Computed values

With r2SCAN+rVV10, we obtain for 6H SiC(0001)B on P63/mmc MoS2(0001) a work per unit area to separate the interface into two free surfaces of 0.63 J m⁻², a shortest nearest-neighbour distance across the interface of 2.27 Å and an interface dipole potential step ΔV of 0.34 eV.
Calculations on hexagonal MoTe₂(0001)/cubic CoCr₂O₄(111) with r2SCAN+rVV10 yield a work per unit area to separate the interface into two free surfaces of 0.36 J m⁻², a shortest nearest-neighbour distance across the interface of 2.71 Å and an interface dipole potential step ΔV of -0.52 eV.
Calculations on the C-terminated ζ-Fe2N-type W₂C(110)–Cu(111) interface with r2SCAN+rVV10 yield a reversible work per unit area to separate the interface into two free surfaces of 2.86 J m⁻², an adhesion work (no more than twice the surface energy of the metal) of 2.86 J m⁻², an equilibrium contact angle of 57 ° and an interface spacing of 1.71 Å.
Calculations on the B-type pentoxide-type Nb₂O₅(110)–Pt(111) interface with r2SCAN+rVV10 (remark: this method failed a lab check: a work of adhesion's change between two substrates) yield a reversible work per unit area to separate the interface into two free surfaces of 1.07 J m⁻², an adhesion work (no more than twice the surface energy of the metal) of 1.07 J m⁻² and an equilibrium contact angle of 119 °.
Calculations on I-43m Pd16S7(110) on F-43m GaN(110) with r2SCAN+rVV10 (remark: this method failed a lab check: work of separation) yield a work per unit area to separate the interface into two free surfaces of 2.19 J m⁻².
Calculations on cubic ScAl₃(111)/cubic MgCu₂(111) with r2SCAN+rVV10 yield a work per unit area to separate the interface into two free surfaces of 3.24 J m⁻², a shortest nearest-neighbour distance across the interface of 2.49 Å and a contact potential difference Φ(ScAl₃) − Φ(MgCu₂) of -0.11 eV.
With r2SCAN+rVV10, we obtain for cubic Nb(110)/cubic ThNiSn(110) (remark: this method failed a lab check: work of separation) a work per unit area to separate the interface into two free surfaces of 3.35 J m⁻².
With r2SCAN+rVV10, we obtain for the Sc-terminated aluminium diboride-type ScB₂(112̄1)–Ga(010) interface a reversible work per unit area to separate the interface into two free surfaces of 2.70 J m⁻², an adhesion work (no more than twice the surface energy of the metal) of 2.64 J m⁻², an equilibrium contact angle of 0 ° and an interface spacing of 1.09 Å.
Calculations on cubic Y₂O₃(110)/rhombohedral InSe(0001) with r2SCAN+rVV10 yield a work per unit area to separate the interface into two free surfaces of 0.37 J m⁻², a shortest nearest-neighbour distance across the interface of 2.83 Å and an interface dipole potential step ΔV of -0.37 eV.
With r2SCAN+rVV10, we obtain for orthorhombic Cs₂Se₃(010)/orthorhombic Sb₂S₃(100) a work per unit area to separate the interface into two free surfaces of 0.29 J m⁻², a shortest nearest-neighbour distance across the interface of 2.87 Å and an interface dipole potential step ΔV of -1.46 eV.
With r2SCAN+rVV10, we obtain for cubic TaC(100)/tetragonal SrNb₄O₆(001) a work per unit area to separate the interface into two free surfaces of 1.11 J m⁻², a shortest nearest-neighbour distance across the interface of 2.34 Å and a contact potential difference Φ(TaC) − Φ(SrNb₄O₆) of 0.72 eV.
With r2SCAN+rVV10, we obtain for hexagonal NiAs(101̄0)/rhombohedral CuRhO₂(011̄2) (remark: this method failed a lab check: work of separation) a work per unit area to separate the interface into two free surfaces of 1.27 J m⁻².